DFT results

formula  symmetry  theory  result
AsTeI  P3m1  an independent-particle absorption spectrum (r2SCAN+rVV10, shifted to HSE06's gap)  theoretical maximum solar cell efficiency for a film 100 nm thick 27.5 %; birefringence Δn at 589 nm 0.779; refractive index n (λ = 589 nm) 4.95; theoretical absorption onset offset E$_{onset}$ − E$_g$ 0.12 eV
SnSb2Te4  R-3m  an independent-particle absorption spectrum (r2SCAN+rVV10, shifted to HSE06's gap)  theoretical maximum solar cell efficiency for a film 100 nm thick 10.7 %; birefringence Δn at 589 nm 0.275; refractive index n (λ = 589 nm) 4.32; theoretical absorption onset offset E$_{onset}$ − E$_g$ 0.16 eV
Ta2Pt3S8  Pbam  r2SCAN with independent particles and HSE06's gap  theoretical maximum solar cell efficiency for a film 100 nm thick 22.6 %
RbGeI$_3$  R3c  an independent-particle absorption spectrum (r2SCAN+rVV10, shifted to HSE06's gap)  theoretical maximum solar cell efficiency for a film 100 nm thick 21.7 %; birefringence Δn at 589 nm 0.091; refractive index n (λ = 589 nm) 3.16; theoretical absorption onset offset E$_{onset}$ − E$_g$ 0.11 eV
NaBaP  P4/nmm  an independent-particle absorption spectrum (r2SCAN+rVV10, shifted to HSE06's gap)  theoretical maximum solar cell efficiency for a film 100 nm thick 18.4 %; birefringence Δn at 589 nm 0.289; refractive index n (λ = 589 nm) 2.94; theoretical absorption onset offset E$_{onset}$ − E$_g$ 0.11 eV
cubic CsSnBr$_3$  Pm$\bar{3}$m  an independent-particle absorption spectrum (r2SCAN+rVV10, shifted to HSE06's gap)  theoretical maximum solar cell efficiency for a film 100 nm thick 15.1 %; birefringence Δn at 589 nm 0.000; refractive index n (λ = 589 nm) 2.70; theoretical absorption onset offset E$_{onset}$ − E$_g$ 0.04 eV
AgCd$_2$AlSe$_4$  I$\bar{4}$2m  an independent-particle absorption spectrum (r2SCAN+rVV10, shifted to HSE06's gap)  theoretical maximum solar cell efficiency for a film 100 nm thick 12.9 %; birefringence Δn at 589 nm 0.070; refractive index n (λ = 589 nm) 2.74; theoretical absorption onset offset E$_{onset}$ − E$_g$ 0.13 eV
rhombohedral GeTe  -  r2SCAN with independent particles and HSE06's gap  theoretical maximum solar cell efficiency for a film 100 nm thick 20.5 %
LiAlGe$_2$As$_4$  I$\bar{4}$  an independent-particle absorption spectrum (r2SCAN+rVV10, shifted to HSE06's gap)  theoretical maximum solar cell efficiency for a film 100 nm thick 17.0 %; birefringence Δn at 589 nm 0.072; refractive index n (λ = 589 nm) 3.95; theoretical absorption onset offset E$_{onset}$ − E$_g$ 0.25 eV